First-principles data

HSE12s gives CdMgTe2 in Pmc2_1 a theoretical VBM–CBM gap of 2.42 eV. HISS gives the (110) surface of Ca3Pd2Ag in P4/mmm (10.0 Å film) a theoretical VBM–CBM gap of 0.00 eV. HSEsol+SOC predicts that the (110) surface of NbRu5Al4 in P4/mmm (6.4 Å film) has a theoretical VBM–CBM gap of 0.00 eV. DFT-HSE06 gives B2Ba2MnO6(010) in C2/m (thickness t = 8.0 Å) (remark: not the ground state) a theoretical VBM–CBM gap of 3.59 eV. GW (G0W0 from PBE) predicts that Al3GaIn6P10 in C2 has a theoretical VBM–CBM gap of 1.80 eV. MS0 gives Sb2Sc2Se3Te3 in Cm a theoretical VBM–CBM gap of 0.60 eV. vdW-DF2 gives InLa2Zn in P4/mmm a theoretical VBM–CBM gap of 0.00 eV. optPBE-vdW predicts that a sheet of ThOPo in P4/nmm (1 layer) has a theoretical VBM–CBM gap of 0.81 eV. DFT-HSE06 gives CuSbSn(110) in F-43m (thickness t = 9.1 Å) a theoretical VBM–CBM gap of 0.00 eV. HISS gives F2O6P2Ti in P-3m1 a theoretical VBM–CBM gap of 4.97 eV. HISS gives Ag2Co3Cu2(100) in I4mm (thickness t = 5.3 Å) a theoretical VBM–CBM gap of 0.00 eV. HISS gives BaYPd2Ga2 in P-3m1 a theoretical VBM–CBM gap of 0.00 eV. DFT-HSE06 gives ClNaO2(100) in C2/c (thickness t = 11.6 Å) a theoretical VBM–CBM gap of 4.62 eV. DFT-HSE06 gives KRbSe5(010) in Cm (thickness t = 8.4 Å) a theoretical VBM–CBM gap of 1.79 eV. When AgInS2 (chalcopyrite, I-42d) is measured, the band gap is 1.9 eV. r2SCAN+D4 gives AgInS2 in Pmn21 a theoretical VBM–CBM gap of 0.00 eV. HISS predicts that In5Mg4Zn(101) in P4/mmm (thickness t = 12.6 Å) has a theoretical VBM–CBM gap of 0.00 eV.